First-principles data

Formula & Space group & System & Method & Strain along the (11$\bar{2}$0) plane normal [%] \\
\hline
NiAs-type NiBi & - & -0.8% biaxial strain in the (11-20) plane & DFT (PBEsol) & 0.879 \\
InGa$_3$Al$_2$N$_6$ & No. 156 & +1% biaxial strain in the (11-20) plane & DFT (PBEsol) & -0.646 \\
TaWMo2Se8 & P-6m2 & -1% biaxial strain in the (11-20) plane & PBE+D3(BJ) & 0.332 \\
In3GaAl2N6 & P3m1 & -1.2% biaxial strain in the (11-20) plane & DFT (PBEsol) & 1.024 \\
Al$_4$HfZrC$_5$ & No. 160 & -3% biaxial strain in the (11-20) plane & DFT (PBE) & 1.689 \\
Zn2AsBr & P3m1 & -1.5% equibiaxial strain in (11-20) & DFT-LDA & 1.395 \\
ScInAl$_2$O$_6$ & No. 146 & +1% biaxial strain in the (11-20) plane & DFT (PBEsol) & -0.699 \\
C40 TaSi$_2$ & - & -0.75% biaxial strain in the (11-20) plane & DFT (PBEsol) & 0.345 \\